DFT results

Be$_{13}$Pd$_{2}$Li$_{3}$ (space group #187) | r2SCAN | r2SCAN full-QHA average linear CTE at 300 K: 13.7 ppm/°C | r²SCAN fraction of the positive part of CTE(300 K) compensated by modes with γ$_{i}$ < 0: 0.00 %
NiLa$_{2}$N$_{2}$ (space group #139) | r2SCAN | r2SCAN full-QHA average linear CTE at 300 K: 8.6 ppm/°C | r²SCAN fraction of the positive part of CTE(300 K) compensated by modes with γ$_{i}$ < 0: 1 % | abs(mean α$_{L}$(300–1000 K) − 8 × 10⁻⁶/K) by r²SCAN: 1.1 ppm/°C
Al$_{3}$Ga$_{2}$Lu$_{3}$O$_{12}$ garnet | r2SCAN | r2SCAN full-QHA average linear CTE at 300 K: 7.2 ppm/°C | r²SCAN fraction of the positive part of CTE(300 K) compensated by modes with γ$_{i}$ < 0: 0.00 %
beta-Ga$_{2}$O$_{3}$ | r2SCAN | r2SCAN full-QHA average linear CTE at 300 K: 5.2 ppm/°C | r²SCAN fraction of the positive part of CTE(300 K) compensated by modes with γ$_{i}$ < 0: 4 %; vs lab value: linear thermal expansion coefficient = 7 10⁻⁶/K
PKU-5 (Al4B6O15) | r2SCAN | r2SCAN full-QHA average linear CTE at 300 K: 4.1 ppm/°C | r²SCAN fraction of the positive part of CTE(300 K) compensated by modes with γ$_{i}$ < 0: 2 %
LiN (space group Pnma) | r2SCAN | r2SCAN full-QHA average linear CTE at 300 K: 27.6 ppm/°C | r²SCAN fraction of the positive part of CTE(300 K) compensated by modes with γ$_{i}$ < 0: 0.00 % | Young's modulus × (r2SCAN average linear CTE at 300 K)²: 77.0 J/(m³ K²)
Al$_{28}$Cd$_{3}$CrSb$_{32}$ (space group #215) | r²SCAN+rVV10 | r2SCAN full-QHA average linear CTE at 300 K: 4.4 ppm/°C | degree of cancellation of the positive thermal expansivity contribution by negative-γ phonon modes at T = 300 K (r2SCAN with dispersion correction): 36 %
BaMgF4 (space group Cmc21) | r2SCAN | r2SCAN full-QHA average linear CTE at 300 K: 18.7 ppm/°C | r²SCAN fraction of the positive part of CTE(300 K) compensated by modes with γ$_{i}$ < 0: 1 % | absolute difference between the r2SCAN mean linear thermal expansion coefficient at 300 K and 17 × 10⁻⁶/K: 0.4 ppm/°C
epsilon1-Cu$_{3}$Ge (space group #59) | r2SCAN | r2SCAN full-QHA average linear CTE at 300 K: 22.0 ppm/°C | r²SCAN fraction of the positive part of CTE(300 K) compensated by modes with γ$_{i}$ < 0: 0.00 % | Young's modulus × (r2SCAN average linear CTE at 300 K)²: 50.9 J/(m³ K²)
Al$_{5}$Ni$_{4}$Mn$_{7}$ (space group #99) | r2SCAN | r2SCAN full-QHA average linear CTE at 300 K: 20.3 ppm/°C | r²SCAN fraction of the positive part of CTE(300 K) compensated by modes with γ$_{i}$ < 0: 0.00 % | absolute difference between the r2SCAN mean linear thermal expansion coefficient at 300 K and 21 × 10⁻⁶/K: 3.4 ppm/°C
MoAlO$_{4}$ (space group #12) | r2SCAN | r2SCAN full-QHA average linear CTE at 300 K: 4.4 ppm/°C | r²SCAN fraction of the positive part of CTE(300 K) compensated by modes with γ$_{i}$ < 0: 4 % | r2SCAN lattice thermal conductivity to linear CTE ratio κ$_{L}$/α at 300 K: 6.35 MW/m
GaFe$_{7}$ (space group #229) | r2SCAN | r2SCAN full-QHA average linear CTE at 300 K: 12.5 ppm/°C | r²SCAN fraction of the positive part of CTE(300 K) compensated by modes with γ$_{i}$ < 0: 0.00 % | r2SCAN estimate of the isochoric thermal pressure slope dP_th/dT at high T: 6.38 MPa/K
CdNi (space group #227) | r2SCAN | r2SCAN full-QHA average linear CTE at 300 K: 17.6 ppm/°C | r²SCAN fraction of the positive part of CTE(300 K) compensated by modes with γ$_{i}$ < 0: 0.00 %
BeZnO$_{2}$ (space group #122) | r2SCAN | r2SCAN full-QHA average linear CTE at 300 K: 5.5 ppm/°C | r²SCAN fraction of the positive part of CTE(300 K) compensated by modes with γ$_{i}$ < 0: 4 % | r2SCAN lattice thermal conductivity to linear CTE ratio κ$_{L}$/α at 300 K: 4.97 MW/m
LuZrCo4 (space group F-43m) | r2SCAN | r2SCAN full-QHA average linear CTE at 300 K: 10.3 ppm/°C | r²SCAN fraction of the positive part of CTE(300 K) compensated by modes with γ$_{i}$ < 0: 0.00 %
AlTaO4 (space group I41md) | r2SCAN | r2SCAN full-QHA average linear CTE at 300 K: 4.9 ppm/°C | r²SCAN fraction of the positive part of CTE(300 K) compensated by modes with γ$_{i}$ < 0: 2 % | r2SCAN lattice thermal conductivity to linear CTE ratio κ$_{L}$/α at 300 K: 2.25 MW/m
zinc-blende MgTe | r²SCAN+rVV10 | r2SCAN full-QHA average linear CTE at 300 K: 5.4 ppm/°C | r²SCAN fraction of the positive part of CTE(300 K) compensated by modes with γ$_{i}$ < 0: 43 %
Co$_{2}$MgO$_{4}$ (space group #227) | r2SCAN | r2SCAN full-QHA average linear CTE at 300 K: 4.6 ppm/°C | r²SCAN fraction of the positive part of CTE(300 K) compensated by modes with γ$_{i}$ < 0: 5 % | r2SCAN lattice thermal conductivity to linear CTE ratio κ$_{L}$/α at 300 K: 14.26 MW/m
rhombohedral ScCuO$_{2}$ | r2SCAN | r2SCAN full-QHA average linear CTE at 300 K: 3.7 ppm/°C | r²SCAN fraction of the positive part of CTE(300 K) compensated by modes with γ$_{i}$ < 0: 37 % | r2SCAN lattice thermal conductivity to linear CTE ratio κ$_{L}$/α at 300 K: 6.26 MW/m
Zn6Mn5Ge3N14 (space group P3) | r2SCAN | r2SCAN full-QHA average linear CTE at 300 K: 5.8 ppm/°C | r²SCAN fraction of the positive part of CTE(300 K) compensated by modes with γ$_{i}$ < 0: 2 %
pyrite-type MnSe$_{2}$ | r2SCAN | r2SCAN full-QHA average linear CTE at 300 K: 13.2 ppm/°C | r²SCAN fraction of the positive part of CTE(300 K) compensated by modes with γ$_{i}$ < 0: 0.00 %; vs lab value: linear thermal expansion coefficient = 20 10⁻⁶/K (pyrite, 346 to 795 K, lattice constant vs temperature)
CoUC$_{2}$ (space group #129) | r2SCAN | r2SCAN full-QHA average linear CTE at 300 K: 10.5 ppm/°C | r²SCAN fraction of the positive part of CTE(300 K) compensated by modes with γ$_{i}$ < 0: 0.00 %
rutile CrO2 (space group P42/mnm) | r2SCAN | r2SCAN full-QHA average linear CTE at 300 K: 6.0 ppm/°C | r²SCAN fraction of the positive part of CTE(300 K) compensated by modes with γ$_{i}$ < 0: 1 % | average linear TEC mismatch vs. 11 × 10⁻⁶/K between 300 and 1000 K (r2SCAN): 3.4 ppm/°C; vs lab value: linear thermal expansion coefficient = 16.2 10⁻⁶/K (in the basal plane, 298 to 563 K)
Sc4Ir7Ge6 (space group Im-3m) | r2SCAN | r2SCAN full-QHA average linear CTE at 300 K: 8.9 ppm/°C | r²SCAN fraction of the positive part of CTE(300 K) compensated by modes with γ$_{i}$ < 0: 0.00 % | abs(mean α$_{L}$(300–1000 K) − 8 × 10⁻⁶/K) by r²SCAN: 0.9 ppm/°C
calcite-type ScBO$_{3}$ (space group #167) | r2SCAN | r2SCAN full-QHA average linear CTE at 300 K: 5.2 ppm/°C | r²SCAN fraction of the positive part of CTE(300 K) compensated by modes with γ$_{i}$ < 0: 3 % | lowest linear thermal expansion coefficient in any direction at 300 K (r2SCAN): 1.6 ppm/°C | highest linear thermal expansivity over all directions at 300 K from r2SCAN: 12.2 ppm/°C; vs lab value: linear thermal expansion coefficient = 1.24 10⁻⁶/K (calcite type, in the basal plane, 298 K)
spinel Rh$_{2}$MgO$_{4}$ | r2SCAN | r2SCAN full-QHA average linear CTE at 300 K: 4.6 ppm/°C | r²SCAN fraction of the positive part of CTE(300 K) compensated by modes with γ$_{i}$ < 0: 7 % | r2SCAN lattice thermal conductivity to linear CTE ratio κ$_{L}$/α at 300 K: 12.30 MW/m
Ni2TeS3 (space group R-3m) | r²SCAN+rVV10 | r2SCAN full-QHA average linear CTE at 300 K: 4.1 ppm/°C | degree of cancellation of the positive thermal expansivity contribution by negative-γ phonon modes at T = 300 K (r2SCAN with dispersion correction): 7 %
NaLi11P4 (space group P3m1) | r²SCAN+rVV10 | r2SCAN full-QHA average linear CTE at 300 K: 27.1 ppm/°C | r²SCAN fraction of the positive part of CTE(300 K) compensated by modes with γ$_{i}$ < 0: 0.00 % | Eα² at 300 K (Young's modulus E, mean linear CTE α from dispersion-corrected r2SCAN): 46.7 J/(m³ K²)
Pt$_{3}$CaO$_{6}$ (space group #65) | r2SCAN | r2SCAN full-QHA average linear CTE at 300 K: 5.3 ppm/°C | r²SCAN fraction of the positive part of CTE(300 K) compensated by modes with γ$_{i}$ < 0: 2 % | r2SCAN lattice thermal conductivity to linear CTE ratio κ$_{L}$/α at 300 K: 8.22 MW/m
D019 Ir$_{3}$W | r2SCAN | r2SCAN full-QHA average linear CTE at 300 K: 5.9 ppm/°C | r²SCAN fraction of the positive part of CTE(300 K) compensated by modes with γ$_{i}$ < 0: 0.00 % | per-kelvin thermal expansion mismatch stress on a silicon wafer (using the r2SCAN expansivity): 2.25 MPa/K
BeB$_{2}$S$_{4}$ (space group #82) | r2SCAN | r2SCAN full-QHA average linear CTE at 300 K: 6.1 ppm/°C | r²SCAN fraction of the positive part of CTE(300 K) compensated by modes with γ$_{i}$ < 0: 0.00 % | lowest linear thermal expansion coefficient in any direction at 300 K (r2SCAN): 3.4 ppm/°C | highest linear thermal expansivity over all directions at 300 K from r2SCAN: 7.3 ppm/°C
NiGe2O6 (space group P42/mnm) | r2SCAN | r2SCAN full-QHA average linear CTE at 300 K: 5.5 ppm/°C | r²SCAN fraction of the positive part of CTE(300 K) compensated by modes with γ$_{i}$ < 0: 0.00 % | r2SCAN lattice thermal conductivity to linear CTE ratio κ$_{L}$/α at 300 K: 6.63 MW/m